Simulation summary

At the DFT-HSE06 level, the complex formed by a F-on-O substitution and a Mg-on-Hf substitution (FO–MgHf) in baddeleyite-type HfO2 (charge 0, spin 1/2, on the O site with 3 Hf at a mean 2.08 Å, about C1 symmetry, nucleus: Hf with 7 O at 2.03 to 2.22 Å, 2.17 Å from the atom with the most spin) (remark: this charge is never the stable one) shows a net spin within the atom's Voronoi cell of -0.011 electrons, a s-projected spin magnetization within the atom's PAW sphere of -0.001 electrons, an integrated p spin density inside the atomic PAW sphere of -0.001 electrons and a d contribution to the site's PAW-sphere spin magnetisation of -0.012 electrons.

According to PBEsol on HSE06 geometries, vanadium (V, which isn't a vacancy) on Si's site next to a vacancy of C in 4H-SiC in P63mc (4H polytype, charge -2, spin 1/2, on the hexagonal site of C and the quasi-cubic site of Si, about Cs symmetry, nucleus: Si with 4 C at 1.85 to 1.90 Å, 2.99 Å from the atom with the most spin, mean of 2 alike) has a net spin within the atom's Voronoi cell of 0.008 electrons.

At the r²SCAN on HSE06 geometries level, the complex formed by a substitutional Bi impurity and a substitutional Se impurity (BiSi–SeSi) in c-Si (charge 0, spin 1/2, about C3v symmetry, nucleus: Si with 4 Si at 2.34 to 2.36 Å, 5.79 Å from the atom with the most spin, mean of 3 alike) (remark: probably depends on the cell's size) shows a net spin within the atom's Voronoi cell of 0.006 electrons.